First-principles data

[LDA on r²SCAN+rVV10 geometries] La on the Hf sublattice paired with a missing O atom at the 180° ferroelectric domain wall on (010) in polar orthorhombic (Pca2₁) Hf0.5Zr0.5O2, with the tetragonal pattern reversed and the polar layers in register, which is locally Pbca, cations ordered in planes that alternate along c, charge +1, defect at (0, 0, 0) and (-0.25, -0.25, 0.25) of the non-polar parent's cell, 3-fold O site, one defect per 53 Å² of wall (remark: not checked against measurements; uncorrected for its images' field, which can attract the wall; the defect changes its form as the wall passes): size of its energy difference between the two domains = 0.001 eV
[PBEsol on r²SCAN+rVV10 geometries] Al substituting for Hf at the 180° domain wall on (010) in ferroelectric orthorhombic (Pca2_1) Hf0.5Zr0.5O2, with the tetragonal pattern kept and the polar layers in register, cations ordered in planes that alternate along c, at +1% biaxial strain across the polar axis, charge -1, defect at (0, 0, 0) of the non-polar parent's cell, one defect per 53 Å² of wall (remark: not checked against measurements; uncorrected for its images' field, which can attract the wall): size of its energy difference between the two domains = 0.000 eV
[LDA on r²SCAN+rVV10 geometries] N substituting for O at the 180° domain wall on (100) in ferroelectric orthorhombic (Pca2_1) Hf0.5Zr0.5O2, with the tetragonal pattern reversed and the polar layers in register, cations ordered in planes that alternate along c, charge -1, defect at (0.25, 0.25, 0.25) of the non-polar parent's cell, 4-fold O site, one defect per 51 Å² of wall (remark: not checked against measurements; uncorrected for its images' field, which can attract the wall): size of its energy difference between the two domains = 0.005 eV